{"compound": "Hf3Co2NiSi3(11-20) surface", "space_group": "P3m1, #156", "system": "thickness t = 7.9 Å", "method": "r2SCAN meta-GGA", "surface energy σ [J m⁻²]": 1.93}
{"compound": "Nb3WMo6", "space_group": "P21/m, #11", "method": "r2SCAN meta-GGA", "minimum interatomic distance [angstrom]": 2.720}